First-principles data

- Mg2CdC3N6 (space group C2/m): PBEsol harmonic average of the effective mass of holes over crystal directions 1.022 m_e, isotropic shear modulus μ (Hill approximation) 27.92 GPa, VRH-averaged elastic modulus E 76.69 GPa, max. Γ phonon freq. (computed cell) 2107 1/cm, MgCN2–CdCN2 mixing energy (R-3m endmembers as reference) 4.308 meV/atom, Poisson's ratio (Hill) 0.373
- silicon-II, (110) surface, 11.9-Å-thick slab: WC theoretical energy band gap 0.00 eV [lab value: bulk Si (phase not stated): band gap = 1.12 eV (near room temperature)]
- Li3Ga2AlS6 (space group C2/m): SevenNet-0 (machine-learned potential) Debye temperature ΘD from the average sound velocity 393.6 K
- HfZrO4 (HZO) (space group Pc): TPSS theoretical energy band gap 4.01 eV